{"compound": "orthorhombic Hf1 N4 Ti1 V1", "space_group": "Cmc2_1", "method": "r2SCAN", "D(E) averaged from about 0.4 eV below to about 0.4 eV above E_F [states/eV per atom]": 0.287}
{"compound": "orthorhombic Al2 Cu1 Ir2 Mn1 Zr2", "space_group": "Fmm2", "method": "r2SCAN", "D(E) averaged from about 0.4 eV below to about 0.4 eV above E_F [states/eV per atom]": 0.419}
{"compound": "rhombohedral Ni3 Pt1 S6", "space_group": "R3", "method": "HSE06", "D(E) averaged from about 0.4 eV below to about 0.4 eV above E_F [states/eV per atom]": 0.442}
{"compound": "MgHf2Ni9", "space_group": "P4/mmm", "method": "r2SCAN", "D(E) averaged from about 0.4 eV below to about 0.4 eV above E_F [states/eV per atom]": 0.574, "spin polarization near the Fermi level [%]": -38.19, "maximum site-projected spin moment [μ_B]": 0.498}
{"compound": "trigonal Pt4 Se8 Ta1 Te2", "space_group": "P3m1", "method": "HSE06+D3(BJ)", "D(E) averaged from about 0.4 eV below to about 0.4 eV above E_F [states/eV per atom]": 0.252}
{"compound": "VNiBi", "space_group": "P63/mmc", "method": "PBEsol", "remark": "not the ground state", "D(E) averaged from about 0.4 eV below to about 0.4 eV above E_F [states/eV per atom]": 1.083, "spin polarization near the Fermi level [%]": 15.90, "Hill-averaged shear modulus G_H [GPa]": 37.78, "Young's modulus (Voigt–Reuss–Hill average) [GPa]": 103.6, "highest Γ-point phonon frequency of the simulation cell [cm-1]": 220.9, "maximum site-projected spin moment [μ_B]": 1.104}
{"compound": "HfZr3VO10", "space_group": "R3m", "method": "PBEsol", "D(E) averaged from about 0.4 eV below to about 0.4 eV above E_F [states/eV per atom]": 0.153, "spin polarization near the Fermi level [%]": 99.98, "maximum site-projected spin moment [μ_B]": 1.061}
{"compound": "orthorhombic Au1 In2", "space_group": "Pnma", "system": "-3% isotropic strain within the (001) plane", "method": "PBEsol+D3(BJ)", "D(E) averaged from about 0.4 eV below to about 0.4 eV above E_F [states/eV per atom]": 0.366}
{"compound": "trigonal C1 N1 Nb2", "space_group": "P-3m1", "method": "rSCAN", "D(E) averaged from about 0.4 eV below to about 0.4 eV above E_F [states/eV per atom]": 0.376}
{"compound": "orthorhombic Se5 V1", "space_group": "Cmcm", "system": "non-spin-polarized", "method": "rev-vdW-DF2", "remark": "doubtful", "D(E) averaged from about 0.4 eV below to about 0.4 eV above E_F [states/eV per atom]": 0.512}
{"compound": "InB7P6As2", "space_group": "P3m1", "method": "rMS-RPBEl", "D(E) averaged from about 0.4 eV below to about 0.4 eV above E_F [states/eV per atom]": 0.107}
{"compound": "monoclinic Al4 Ca1 Cu1 Pt1 Sr1", "space_group": "C2", "system": "C2 site ordering", "method": "r2SCAN+SOC", "D(E) averaged from about 0.4 eV below to about 0.4 eV above E_F [states/eV per atom]": 0.395}
{"compound": "orthorhombic In6 P1 Sb5", "space_group": "Pmmm", "method": "LDA (VWN)", "D(E) averaged from about 0.4 eV below to about 0.4 eV above E_F [states/eV per atom]": 0.533}
{"compound": "orthorhombic Mn2 N3 Pb1", "space_group": "Cmcm", "method": "LDA", "D(E) averaged from about 0.4 eV below to about 0.4 eV above E_F [states/eV per atom]": 0.597}
{"compound": "trigonal Bi1 Cu6 Ni3 Sn2", "space_group": "P3m1", "method": "PBEsol", "D(E) averaged from about 0.4 eV below to about 0.4 eV above E_F [states/eV per atom]": 0.400}
{"compound": "tetragonal Cu2 La2 Se5", "space_group": "P4_2/m", "method": "LDA", "D(E) averaged from about 0.4 eV below to about 0.4 eV above E_F [states/eV per atom]": 0.320}